Simulation summary

With DD-r2SCAN, we obtain for Fe_Ga in ZnGaInO4 (space group P2/m, No. 10) (ordered cations, spin moment of 4 μB in the +1 charge state and 5 μB in the 0 charge state) (remark: such values missed their lab check) a Franck–Condon relaxation energy in charge state +1 after a vertical transition from charge state 0 of 0.86 eV, a Huang–Rhys factor for lattice relaxation after the charge-state change 0 → +1, evaluated in charge state +1 of 18, an energy of the effective phonon mode at charge +1, 1D configuration coordinate for the +1/0 transition of 43 meV, a Franck–Condon relaxation energy in charge state 0 after a vertical transition from charge state +1 of 1.16 eV, a Huang–Rhys factor for lattice relaxation after the charge-state change +1 → 0, evaluated in charge state 0 of 24 and an energy of the effective phonon mode at charge 0, 1D configuration coordinate for the +1/0 transition of 45 meV.
With DD-r2SCAN, we obtain for Nb_Si in beta-Si3N4 (space group P6_3/m, No. 176) (spin magnetic moments of 1 and 2 μB in charge states 0 and -1, respectively) (remark: such values missed their lab check) a Franck–Condon relaxation energy in charge state 0 after a vertical transition from charge state -1 of 0.85 eV, a Huang–Rhys factor for lattice relaxation after the charge-state change -1 → 0, evaluated in charge state 0 of 18, an energy of the effective phonon mode at charge 0, 1D configuration coordinate for the 0/-1 transition of 39 meV, a Franck–Condon relaxation energy in charge state -1 after a vertical transition from charge state 0 of 0.86 eV, a Huang–Rhys factor for lattice relaxation after the charge-state change 0 → -1, evaluated in charge state -1 of 18 and an energy of the effective phonon mode at charge -1, 1D configuration coordinate for the 0/-1 transition of 40 meV.
With r²SCAN, we obtain for As_O in monoclinic HfO2 (3-coordinate O site, mean O–Hf bond length 2.08 Å, spin-only moments 0 μB (charge +7) and 1 μB (charge +6)) (remark: it has rearranged away from the named sites; one charge is never the lowest (negative U); an unsure charge correction; such values missed their lab check) a Franck–Condon relaxation energy in charge state +7 after a vertical transition from charge state +6 of 1.95 eV, a Huang–Rhys factor for lattice relaxation after the charge-state change +6 → +7, evaluated in charge state +7 of 64, an energy of the effective phonon mode at charge +7, 1D configuration coordinate for the +7/+6 transition of 27 meV, a Franck–Condon relaxation energy in charge state +6 after a vertical transition from charge state +7 of 2.20 eV, a Huang–Rhys factor for lattice relaxation after the charge-state change +7 → +6, evaluated in charge state +6 of 82 and an energy of the effective phonon mode at charge +6, 1D configuration coordinate for the +7/+6 transition of 24 meV.
With r²SCAN, we obtain for Be on C's site in 4H-SiC (space group P63mc) (on the quasi-cubic site of C, net spin 0 μB at charge +4 and 1 μB at charge +3) (remark: it has rearranged away from the named sites; an unsure charge correction; such values missed their lab check) a Franck–Condon relaxation energy in charge state +4 after a vertical transition from charge state +3 of 0.51 eV, a Huang–Rhys factor for lattice relaxation after the charge-state change +3 → +4, evaluated in charge state +4 of 11, an energy of the effective phonon mode at charge +4, 1D configuration coordinate for the +4/+3 transition of 42 meV, a Franck–Condon relaxation energy in charge state +3 after a vertical transition from charge state +4 of 0.48 eV, a Huang–Rhys factor for lattice relaxation after the charge-state change +4 → +3, evaluated in charge state +3 of 10 and an energy of the effective phonon mode at charge +3, 1D configuration coordinate for the +4/+3 transition of 42 meV.
Calculations on Ir_In in zinc-blende InP (spin magnetic moments of 1 and 2 μB in charge states +1 and 0, respectively) with HISS (remark: the spin is unsure; such values missed their lab check) yield a Franck–Condon relaxation energy in charge state +1 after a vertical transition from charge state 0 of 0.21 eV, a Huang–Rhys factor for lattice relaxation after the charge-state change 0 → +1, evaluated in charge state +1 of 13, an energy of the effective phonon mode at charge +1, 1D configuration coordinate for the +1/0 transition of 15 meV, a Franck–Condon relaxation energy in charge state 0 after a vertical transition from charge state +1 of 0.21 eV, a Huang–Rhys factor for lattice relaxation after the charge-state change +1 → 0, evaluated in charge state 0 of 13 and an energy of the effective phonon mode at charge 0, 1D configuration coordinate for the +1/0 transition of 15 meV.
With r²SCAN, we obtain for Ta_i in diamond cubic Si (spin magnetic moments of 2 and 1 μB in charge states +1 and 0, respectively) (remark: the spin is unsure; such values missed their lab check) a Franck–Condon relaxation energy in charge state +1 after a vertical transition from charge state 0 of 0.07 eV, a Huang–Rhys factor for lattice relaxation after the charge-state change 0 → +1, evaluated in charge state +1 of 2.9, an energy of the effective phonon mode at charge +1, 1D configuration coordinate for the +1/0 transition of 24 meV, a Franck–Condon relaxation energy in charge state 0 after a vertical transition from charge state +1 of 0.07 eV, a Huang–Rhys factor for lattice relaxation after the charge-state change +1 → 0, evaluated in charge state 0 of 2.8 and an energy of the effective phonon mode at charge 0, 1D configuration coordinate for the +1/0 transition of 24 meV.
Calculations on Au_Si in alpha-quartz SiO2 (space group P3_221, No. 154) (spin magnetic moments of 2 and 1 μB in charge states +1 and 0, respectively) with HSE (remark: such values missed their lab check) yield a Franck–Condon relaxation energy in charge state +1 after a vertical transition from charge state 0 of 0.83 eV, a Huang–Rhys factor for lattice relaxation after the charge-state change 0 → +1, evaluated in charge state +1 of 30, an energy of the effective phonon mode at charge +1, 1D configuration coordinate for the +1/0 transition of 18 meV, a Franck–Condon relaxation energy in charge state 0 after a vertical transition from charge state +1 of 0.88 eV, a Huang–Rhys factor for lattice relaxation after the charge-state change +1 → 0, evaluated in charge state 0 of 28 and an energy of the effective phonon mode at charge 0, 1D configuration coordinate for the +1/0 transition of 22 meV.
With r²SCAN, we obtain for P on Al's site in alpha-Al2O3 (space group R-3c) (net spin 1 μB at charge -3 and 0 μB at charge -4) (remark: one charge is never the lowest (negative U); an unsure charge correction; such values missed their lab check) a Franck–Condon relaxation energy in charge state -3 after a vertical transition from charge state -4 of 1.74 eV, a Huang–Rhys factor for lattice relaxation after the charge-state change -4 → -3, evaluated in charge state -3 of 39, an energy of the effective phonon mode at charge -3, 1D configuration coordinate for the -3/-4 transition of 38 meV, a Franck–Condon relaxation energy in charge state -4 after a vertical transition from charge state -3 of 1.94 eV, a Huang–Rhys factor for lattice relaxation after the charge-state change -3 → -4, evaluated in charge state -4 of 38 and an energy of the effective phonon mode at charge -4, 1D configuration coordinate for the -3/-4 transition of 45 meV.
With HSE, we obtain for Ga_i in monoclinic Ga2O3 (spin magnetic moments of 0 and 1 μB in charge states +3 and +2, respectively) (remark: one charge is never the lowest (negative U); from an extrapolated curve; such values missed their lab check) a Franck–Condon relaxation energy in charge state +2 after a vertical transition from charge state +3 of 1.43 eV and a Huang–Rhys factor for lattice relaxation after the charge-state change +3 → +2, evaluated in charge state +2 of 37.
With HISS, we obtain for V_Zr in baddeleyite (ZrO2) (spin magnetic moments of 1 and 0 μB in charge states -3 and -4, respectively) (remark: one charge is never the lowest (negative U); such values missed their lab check) a Franck–Condon relaxation energy in charge state -3 after a vertical transition from charge state -4 of 1.63 eV, a Huang–Rhys factor for lattice relaxation after the charge-state change -4 → -3, evaluated in charge state -3 of 39, an energy of the effective phonon mode at charge -3, 1D configuration coordinate for the -3/-4 transition of 38 meV, a Franck–Condon relaxation energy in charge state -4 after a vertical transition from charge state -3 of 1.79 eV, a Huang–Rhys factor for lattice relaxation after the charge-state change -3 → -4, evaluated in charge state -4 of 41 and an energy of the effective phonon mode at charge -4, 1D configuration coordinate for the -3/-4 transition of 40 meV.
With DD-r2SCAN, we obtain for Mn_Ga in wurtzite GaN (spin magnetic moments of 3 and 4 μB in charge states +1 and 0, respectively) (remark: such values missed their lab check) a Franck–Condon relaxation energy in charge state +1 after a vertical transition from charge state 0 of 0.57 eV, a Huang–Rhys factor for lattice relaxation after the charge-state change 0 → +1, evaluated in charge state +1 of 10, an energy of the effective phonon mode at charge +1, 1D configuration coordinate for the +1/0 transition of 49 meV, a Franck–Condon relaxation energy in charge state 0 after a vertical transition from charge state +1 of 0.71 eV, a Huang–Rhys factor for lattice relaxation after the charge-state change +1 → 0, evaluated in charge state 0 of 13 and an energy of the effective phonon mode at charge 0, 1D configuration coordinate for the +1/0 transition of 51 meV.
Calculations on Cd_Si in zinc-blende Si0.5Ge0.5 (alloy with ordered site occupancy, spin-only moment 1 μ_B at charge state -1, 0 μ_B at charge state -2) with HISS (remark: such values missed their lab check) yield a Franck–Condon relaxation energy in charge state -1 after a vertical transition from charge state -2 of 0.15 eV, a Huang–Rhys factor for lattice relaxation after the charge-state change -2 → -1, evaluated in charge state -1 of 8.0, an energy of the effective phonon mode at charge -1, 1D configuration coordinate for the -1/-2 transition of 19 meV, a Franck–Condon relaxation energy in charge state -2 after a vertical transition from charge state -1 of 0.18 eV, a Huang–Rhys factor for lattice relaxation after the charge-state change -1 → -2, evaluated in charge state -2 of 8.1 and an energy of the effective phonon mode at charge -2, 1D configuration coordinate for the -1/-2 transition of 22 meV.